Task: estimate the PET-OMAD-S (machine-learned potential) result for ZrSiC₂ [P6₃mc, #186].
Answer: elastic stiffness coefficient c44 30.25 GPa, polycrystalline Poisson's ratio ν (Hill average) 0.343, longitudinal wave speed cL in a polycrystal 7.231 km/s, transverse elastic wave velocity in the polycrystal 3.536 km/s and Debye temperature from elastic wave velocities 499.9 K

Q: What does PET-MAD-S 1.6+D3(BJ) (machine-learned potential) give for MgZnSSe [P3m1, #156]?
A: The isotropic average of the lattice thermal conductivity tensor at 300 K is 13.49 W/(m·K), the 300 K lattice thermal conductivity (LTC) transverse to the c axis is 13.99 W/(m·K), the c-axis component of the lattice thermal conductivity tensor at 300 K is 12.49 W/(m·K) and the directionally averaged lattice thermal conductivity at 300 K without isotope scattering is 14.45 W/(m·K).

Task: estimate the SCAN result for IrRh [P4/mmm].
Answer: DOS within ~0.4 eV of EF 1.026 states/eV per atom and alloy formation energy referenced to the Fm-3m phases of iridium and rhodium -28.80 meV atom⁻¹

Q: What does r²SCAN give for scandium gallium indium nitride (ScGa₂InN₄) [Cmmm, #65]?
A: The DOS within ~0.2 eV of EF is 0.067 states/eV per atom.